Calculated properties

Calculations on the reaction O-Hf(NMe2)3* + H2O → O-Hf(NMe2)2(OH)* + HNMe2 (co-reactant's ligand exchange; following O-H* + Hf(NMe2)4 → O-Hf(NMe2)3* + HNMe2; the grafted Hf is bonded to one O and one OH of the surface) on amorphous Ta2O5 with 4.7 OH per nm² (1.27 nm² cell) with rev-vdW-DF2//r2SCAN+rVV10 (remark: r2SCAN+rVV10 missed its lab check on barriers; a barrierless path may exist; a lower path may exist; one patch of a glass that a learned potential made; other bonds change too; the starting surface has a lower form) yield a reverse barrier (from the adsorbed products) of 0.98 eV and an overall barrier (largest rise from any state to a later one, desorption included) of 0.45 eV.

With RPBE//r2SCAN+rVV10, we obtain for the etch step *Ga + *SbH2 + HBr(g) → *Ga-Br + SbH3(g) (HBr turning SbH2 into SbH3; once the site has reacted with 2 HBr) on adsorbate-free GaSb(110) (1.58 nm² supercell) (remark: not checked against measurements; a higher saddle may lie on the way; the barrier may be largely the molecule's release from another site; the saddle covers only a later part of the step; the saddle covers only part of the step) a reverse barrier (from the adsorbed products) of 0.28 eV.

With RPBE//r2SCAN+rVV10, we obtain for the etch step (*N)SiF3 + H2O(g) → *NH + SiF3(OH)(g) (H2O breaking the last Si-N back bond; once the site has reacted with 2 HF; the site also has a dative bond to *NH2) on β-Si3N4(10-10) with 4.5 × 10¹⁴ NH2/cm² and 4.5 × 10¹⁴ NH/cm² (1.32 nm² supercell) (remark: r2SCAN+rVV10 missed its lab check on barriers; a higher saddle may lie on the way; the by-product is still bonded) a reverse barrier (from the adsorbed products) of 1.58 eV and an overall barrier (largest rise from any state to a later one, desorption included) of 0.86 eV.

Calculations on an In dangling bond (backed by two P and one O) near the interface of Al2O3 on In-terminated InP(001) (0.4 Å into the InP from interface 2, the lower cation-terminated (001) face of InP against Al2O3, total charge 0, reaction: In-H + H′2 → In-H′ + HH′) with HISS (remark: one path at one site in one model; the products have a lower arrangement; not checked against measurements) yield a reverse barrier of 0.57 eV and a reaction energy (final less initial state) of 0.20 eV.

Calculations on the etch step (*Ge)2GeBr2 + HF(g) → (*Ge)GeBr2F + *GeH (HF breaking the Ge-Ge back bond; once the site has reacted with 1 Br2) on Ge(111) with every top Ge atom bearing a single Br (surface unit cell of 1.25 nm²) with RPBE//r2SCAN+rVV10 (remark: r2SCAN+rVV10 missed its lab check on barriers; a barrierless path may exist; a higher saddle may lie on the way; an adsorbed atom starts beneath the surface; includes the strain of a crowded layer; its electronic state is in doubt; other bonds change too; the path was followed in a higher electronic state; the saddle covers only a later part of the step; the saddle covers only part of the step) yield a reverse barrier of 0.79 eV.

Calculations on the etch step *In + *AsH2 + HF(g) → *In-F + AsH3(g) (HF turning AsH2 into AsH3, with its F going to In; once the site has reacted with 2 HF) on adsorbate-free In0.5Ga0.5As(110) (1.46 nm² supercell) with RPBE//r2SCAN+rVV10 (remark: not checked against measurements; a higher saddle may lie on the way; the alloy is an ordered stand-in; the barrier may be largely the molecule's release from another site; the saddle covers only a later part of the step; the saddle covers only part of the step) yield a reverse barrier (from the adsorbed products) of 0.62 eV.

With rev-vdW-DF2//r2SCAN+rVV10, we obtain for the etch step (*Si)2(*SiI)SiI → the surface without it + SiI2(g) (SiI2 leaving, with its neighbour's I) on Si(100)-(2×1):I with one I on each dimer atom (surface unit cell of 1.18 nm²) (remark: r2SCAN+rVV10 missed its lab check on barriers; for the first to leave a perfect terrace; includes the strain of a crowded layer; the product is barely a minimum; the saddle may be that of another motion) a reverse barrier (from the adsorbed products) of 0.02 eV.

Calculations on the etch step (*O)2Si(OH)2 + H2O(g) + H2O(g) → (*O)Si(OH)3 + *OH + H2O(g) (H2O breaking the Si-O back bond, with a second H2O as the proton's relay) on OH-covered amorphous SiO2 (4.1 nm⁻²) (at one SiO₄ unit with initial-state Si–O distances of 1.60, 1.63, 1.64 and 1.64 Å, lateral cell area 1.45 nm²) with RPBE//r2SCAN+rVV10 (remark: r2SCAN+rVV10 missed its lab check on barriers; a higher saddle may lie on the way; one patch of a glass that a learned potential made; one site of one small amorphous model; the surface is metastable, as it has a lower form) yield a reverse barrier (from the adsorbed products) of 0.96 eV.

With HSE06-D3(BJ)//r2SCAN+rVV10, we obtain for the etch step (*Ge)2(*GeCl)SiCl + Cl(g) → (*Ge)(*GeCl)SiCl2 + *Ge• (Cl• breaking the Si-Ge back bond, from the Si side) on Si0.5Ge0.5(100)-(2×1), with one Cl on each dimer atom (Si site, starting bonds (Å): Cl 2.04, Ge 2.38, Ge 2.39, Ge 2.46, cell 1.22 nm²) (remark: this method missed its lab check on barriers; a structure isn't fully relaxed; its electronic state is in doubt; one random arrangement of the alloy; semilocal DFT tends to lower or remove radicals' barriers; the saddle may be that of another motion) a reverse barrier of 1.31 eV.

Calculations on a near-interfacial Si DB (back bonds to 2 O and 1 Si) in the SiO2/Si0.75Ge0.25(110) structure with Si0.75Ge0.25 constrained in-plane to the Si lattice (1.4 Å into the amorphous SiO2 from interface 1, total charge 0, reaction: Si• + H2S → Si-SH + H) with LC-ωPBE (remark: one path at one site in one model; the bonds that change differ from those named; the released atom ends up bonded, not free; an end point may not be fully relaxed; more than one step, with one saddle converged; not checked against measurements) yield a reverse barrier of 1.73 eV.

With HISS, we obtain for a Si dangling bond (three O back bonds) near the SiO2/Si(001) interface (model 4) (3.3 Å into the amorphous SiO2 from interface 1, total charge 0, reaction: Si• + H2O → Si-OH + H) (remark: one path at one site in one model; the bonds that change differ from those named; a higher saddle may be missing; only one step of a longer route, starting from an intermediate; not checked against measurements) a reverse barrier of 0.95 eV.

Calculations on the reaction O-H* + MoO2Cl2 → O-MoO2Cl* + HCl (first ligand exchange) on La2O3 (0001) (hexagonal, hydroxylated, 10.0 OH/nm²) (surface cell area 1.20 nm²) with r2SCAN+rVV10 (remark: this method missed its lab check on barriers; a higher saddle may lie on the way; a lower path may exist; the saddle covers only a later part of the step; the saddle covers only part of the step; the saddle may be that of another motion) yield a reverse barrier (from an intermediate) of 0.07 eV.

Calculations on an O vacancy near the SiO2/Si0.5Ge0.5(001) interface, with Si0.5Ge0.5 strained to Si (5.7 Å into the amorphous SiO2 from interface 1, total charge +1, reaction: Si-H-Si → Si-Si + H on a nearby anion) with HISS (remark: one path at one site in one model; the products have a lower arrangement; not checked against measurements) yield a reverse barrier of 1.59 eV and a reaction energy (final less initial state) of 1.17 eV.

With ωB97M-V//r2SCAN+rVV10, we obtain for the etch step *AlCl2 + Cl2(g) → *AlCl2-Cl + Cl (on 1 Al and 1 N), where Cl is shared with Al (Cl2 splitting its Cl-Cl bond; once the site has reacted with 2 Cl2) on adsorbate-free AlN(10-10) (surface unit cell of 0.93 nm²) (remark: not checked against measurements; a barrierless path may exist; a higher saddle may lie on the way; a lower path may exist; other bonds change too; the product is barely a minimum; the product isn't quite the equation's; the saddle covers only a later part of the step; the saddle covers only part of the step) a reverse barrier of 0.00 eV.

Calculations on a Ga dangling bond back-bonded to three N atoms near the Al2SiO5/GaN(0001) interface (0.9 Å into the GaN from interface 1, the Ga face, (0001), of GaN against Al2SiO5, total charge 0, reaction: among the atoms of Ga• + H2, a step that breaks H-H and forms Ga-H) with HSE06 (remark: one path at one site in one model; a more direct path may be much lower; the end was held apart, and is no minimum; not checked against measurements) yield a reverse barrier of 0.17 eV.

Calculations on a Ge dangling-bond centre with two Ge and one Si neighbours near the interface of SiO2 and relaxed Si0.25Ge0.75(001) (0.5 Å into the Si0.25Ge0.75 from interface 2, total charge 0, reaction: Ge-H + HF → Ge-F + H2) with RPBE (remark: one path at one site in one model; the products have a lower arrangement; not checked against measurements) yield a reverse barrier of 0.90 eV and a reaction energy (final less initial state) of 0.59 eV.

With HSE06, we obtain for a regular O atom near the interface of Al2O3 on cation-terminated In0.5Ga0.5As(001) (0.8 Å into the amorphous Al2O3 from interface 2, the lower cation-terminated (001) face of In0.5Ga0.5As against Al2O3, total charge +1, reaction: H in a bond of the channel → H on the interface's O) (remark: one path at one site in one model; the bonds that change differ from those named; the products have a lower arrangement; not checked against measurements) a reverse barrier of 1.00 eV and a reaction energy (final less initial state) of -0.04 eV.

With RPBE//r2SCAN+rVV10, we obtain for the etch step *ZnF + *O + HF(g) + H2O(g) → *ZnF-F + *O-H + H2O(g), where F is shared with Zn and Zn (HF splitting its H-F bond over ZnF and O, with H2O as the proton's relay) on wurtzite-structure ZnO(0001) fluorinated with 5.6 bridging F/nm² (1.08 nm² cell, site where one oxygen atom initially has bonds of 1.94, 2.01, 2.04 and 2.05 Å to zinc) (remark: not checked against measurements; a barrierless path may exist; a higher saddle may lie on the way; the barrier may be largely the molecule's release from another site; the polar slab has an unscreened field; the saddle covers only a later part of the step; the saddle covers only part of the step) a reverse barrier (from the adsorbed products) of 0.74 eV.

Calculations on the reaction Pt(MeCp)Me3 → Pt(MeCp)Me2* + Me* (dissociative adsorption) on bare Al(111) surface (surface cell area 1.10 nm²) with r2SCAN+rVV10 (remark: this method missed its lab check on barriers; a barrierless path may exist; a higher saddle may lie on the way; a lower path may exist; other bonds change too) yield a reverse barrier of 2.08 eV.

Calculations on the reaction Zn(C2H5)2(g) + NH2* → NH(ZnC2H5)* + C2H6(g) (exchange with a surface group; the two bonds swap partners) at a surface Ga atom on GaN(0001) with co-adsorbed H on surrounding sites (75% H coverage of the top-layer atoms, H bonded to a neighbouring Ga, lateral cell area 1.05 nm²) with rev-vdW-DF2//r2SCAN+rVV10 (remark: not checked against measurements; a barrierless path may exist; a higher saddle may lie on the way; the saddle covers only a later part of the step; the saddle covers only part of the step; the surface rearranged as it relaxed) yield a reverse barrier (from the adsorbed products) of 0.42 eV.

With r²SCAN, we obtain for an O vacancy near the interface of SiO2 on polar 4H-SiC surfaces (2.6 Å into the amorphous SiO2 from interface 2, the C face, (000-1), of 4H-SiC against SiO2, total charge 0, reaction: Si-Si + H2O → Si-OH + H-Si) (remark: one path at one site in one model; the top is that of the reactants' approach, before the bond breaks; the bond breaks after this top; not checked against measurements) a reverse barrier of 2.86 eV.

Calculations on an In dangling bond with two As and one O back bonds near the interface between Al2O3 and In-terminated InAs(001) (0.7 Å into the InAs from interface 2, the lower cation-terminated (001) face of InAs against Al2O3, total charge 0, reaction: In• + H2O → In-OH + H) with HISS (remark: one path at one site in one model; the released atom ends up bonded, not free; an end point may not be fully relaxed; the products have a lower arrangement; not checked against measurements) yield a reverse barrier of 0.08 eV.

Calculations on a regular As-As bond near the Al2O3/As-terminated GaAs(001) interface (1.5 Å into the GaAs from interface 2, the lower As-terminated (001) face of GaAs against Al2O3, total charge +1, reaction: among the atoms of As-H-As, a step that breaks As-H, As-As and O-Al and forms As-As, As-Al and O-H) with HISS (remark: one path at one site in one model; a more direct path may be much lower; an end point may not be fully relaxed; more than one step, with one saddle converged; the products have a lower arrangement; not checked against measurements) yield a reverse barrier of 0.62 eV.

With HSE06-D3(BJ)//r2SCAN+rVV10, we obtain for the etch step *GaCl + HCl(g) → *GaCl-Cl + H (on 1 As), where Cl is shared with Ga (HCl splitting its H-Cl bond; once the site has reacted with 1 HCl) on bare GaAs(110) (1.35 nm² cell) (remark: not checked against measurements; a barrierless path may exist; a higher saddle may lie on the way; a lower path may exist; the molecule first splits at other atoms; the saddle covers only a later part of the step; the saddle covers only part of the step) a reverse barrier of 0.07 eV.

Calculations on the etch step *TiF + *O + HF(g) + H2O(g) → *TiF-F + *O-H + H2O(g), where F is shared with Ti (HF splitting its H-F bond over TiF and O, with H2O as the proton's relay) on anatase TiO2(101), fluorinated, with 5.2 terminal F and 5.2 bridging F nm⁻² (at a site with one Ti that starts bonded to O at 1.86, O at 1.93, O at 1.93, O at 1.96, O at 2.00 and F at 1.98 Å, 1.16 nm² cell) with r2SCAN+rVV10 (remark: not checked against measurements; a barrierless path may exist; a higher saddle may lie on the way; the product is barely a minimum; the saddle covers only a later part of the step; the saddle covers only part of the step) yield a reverse barrier (from the adsorbed products) of 0.00 eV.

With HSE06-D3(BJ)//r2SCAN+rVV10, we obtain for the reaction H2(g) → H* + H* (dissociative adsorption; H goes to the In adatom and H to the In rest atom) at an adatom and the nearest rest atom (bare In and bare In) on clean InN(0001) 2x2, In adatom model (surface cell area 1.30 nm²) (remark: r2SCAN+rVV10 missed its lab check on barriers; its electronic state is in doubt; the path was followed in a higher electronic state) a reverse barrier of 1.25 eV.

Calculations on the etch step (*N)(*O)2Si(NH2) + HF(g) + NH3(g) → (*N)(*O)2SiF + NH3(g) + NH3(g) (HF replacing NH2, with NH3 as the proton's relay) on amorphous Si2N2O with 1.7 × 10¹⁴ NH2/cm², 3.4 × 10¹⁴ OH/cm² and 3.4 × 10¹⁴ NH/cm² (reacting Si: initial d(Si-O) = 1.63, 1.64 Å, d(Si-N) = 1.71, 1.72 Å, 1.71 Å bond broken, 1.18 nm² supercell) with HSE06-D3(BJ)//r2SCAN+rVV10 (remark: r2SCAN+rVV10 missed its lab check on barriers; a higher saddle may lie on the way; its edge-sharing tetrahedra may be unusually reactive; one patch of a glass that a learned potential made; one site of one small amorphous model; the saddle covers only a later part of the step; the saddle covers only part of the step; the saddle may be that of another motion; the surface is metastable, as it has a lower form) yield a reverse barrier (from the adsorbed products) of 1.01 eV.

With HSE06, we obtain for oxygen vacancy near the a-Al2O3/a-SiO2 interface (2.1 Å into the amorphous Al2O3 from interface 1, total charge +2, reaction: H in the O vacancy + H on a nearby anion → the vacancy + H2) (remark: one path at one site in one model; an end point may not be fully relaxed; may include a change elsewhere in the stack; not checked against measurements) a reverse barrier of 1.04 eV.

With HSE06-D3(BJ)//r2SCAN+rVV10, we obtain for the reaction O-H* + SiMe3(NMe2) → O-SiMe3* + HNMe2 (first ligand exchange) on rutile SnO2(110), hydroxylated with 4.7 terminal OH/nm² and 4.7 bridging OH/nm² (surface cell area 1.29 nm²) (remark: r2SCAN+rVV10 missed its lab check on barriers; a barrierless path may exist; a higher saddle may lie on the way; a lower path may exist; sensitive to the slab's thickness; the saddle covers only a later part of the step; the saddle covers only part of the step) a reverse barrier (from the adsorbed products) of 0.91 eV.

Calculations on vacant O site near the junction of GeO2 with the (001) surface of Ge (1.9 Å into the amorphous GeO2 from interface 1, total charge +1, reaction: Ge-H-Ge → Ge-Ge + H on a nearby anion) with HSE06 (remark: one path at one site in one model; the products have a lower arrangement; not checked against measurements) yield a reverse barrier of 2.43 eV and a reaction energy (final less initial state) of -0.84 eV.

With rev-vdW-DF2//r2SCAN+rVV10, we obtain for the reaction Sb(CH3)3(g) → Sb(CH3)2* + CH3* (dissociative adsorption) at two atoms of one trimer (bare As and bare As) on clean InAs(111)B-(2×2) surface (surface cell area 1.92 nm²) (remark: r2SCAN+rVV10 missed its lab check on barriers; other bonds change too) a reverse barrier of 1.81 eV.

Calculations on the reaction Si2H6(g) → Si2H5* + H* (dissociative adsorption; Si2H5 goes to the Ge atom and H to the B atom) at the two atoms of one dimer (bare Ge and bare B) on clean Ge(001) 2×1 (surface cell area 2.56 nm²) with r2SCAN+rVV10 (remark: this method missed its lab check on barriers; a barrierless path may exist; one fragment hasn't reached its own site; other bonds change too) yield a reverse barrier of 0.46 eV.